{"formula": "adsorbed PCl3 on a bare α-Al2O3 (0001) surface", "case": "adsorbed without dissociation, 0.73/nm²", "xc": "rev-vdW-DF2//r2SCAN+rVV10", "remark": "not checked against measurements; at best metastable, as a reacted form is lower in r2SCAN+rVV10", "energy of adsorption, negative when adsorption is favorable [eV]": -0.68}
{"formula": "Ru(EtCp)2 adsorbed on bare rutile TiO2(110)", "case": "coverage 0.87 per nm², intact", "xc": "ωB97M-V//r2SCAN+rVV10", "remark": "not checked against measurements; depends on the slab's thickness", "energy of adsorption, negative when adsorption is favorable [eV]": -1.27}
{"formula": "H2S adsorbate on β-phase Si3N4(0001) with 6.0 Cl and 6.0 NH per nm²", "case": "adsorbed without dissociation, 0.67/nm²", "xc": "ωB97M-V//r2SCAN+rVV10", "remark": "not checked against measurements", "energy of adsorption, negative when adsorption is favorable [eV]": -0.17}
{"formula": "HfF4 on the 2×1 Si(100) surface, each dimer half OH- and half H-terminated, with the OH ends all on one side of the row", "case": "adsorbed without dissociation, 0.85/nm²", "xc": "ωB97M-V//r2SCAN+rVV10", "remark": "not checked against measurements", "energy of adsorption, negative when adsorption is favorable [eV]": -1.65}
{"formula": "CHCCCH adsorbed on Mo(321)", "xc": "rev-vdW-DF2", "remark": "this method missed its lab check", "E_ad (negative = bound) [eV]": -5.70, "formation energy relative to CH4(g) and H2(g) [eV]": 3.16}
{"formula": "F2 on (2×1) Si0.5Ge0.5(100) with the dimer dangling bonds saturated by chlorine, one Cl per dimer atom", "case": "adsorbed without dissociation, 0.82/nm²", "xc": "RPBE-D3//r2SCAN+rVV10", "remark": "not checked against measurements; one random arrangement of the alloy; at best metastable, as a reacted form is lower in r2SCAN+rVV10", "energy of adsorption, negative when adsorption is favorable [eV]": -0.08}
{"formula": "adsorbed C2H4 on Ru(10-11)", "xc": "rev-vdW-DF2", "remark": "this method missed its lab check", "E_ad (negative = bound) [eV]": -1.64, "formation energy relative to CH4(g) and H2(g) [eV]": 0.71}
{"formula": "dicobalt hexacarbonyl tert-butylacetylene adsorbed on amorphous HfO2 with 6.7 OH per nm²", "case": "adsorbed without dissociation, 0.42/nm²", "xc": "ωB97M-V//r2SCAN+rVV10", "remark": "not checked against measurements; one small patch, and a learned potential made the glass", "energy of adsorption, negative when adsorption is favorable [eV]": -1.24}